Simulation summary

- TaNb2N3 (R32): AM05 theoretical energy band gap 0.0 eV
- C49 ZrSi2, (001) surface, 7.3 Å film: r2SCAN theoretical energy band gap 0.0 eV; vs measured: bulk ZrSi2 (Cmcm): band gap 0 eV (metallic, no gap)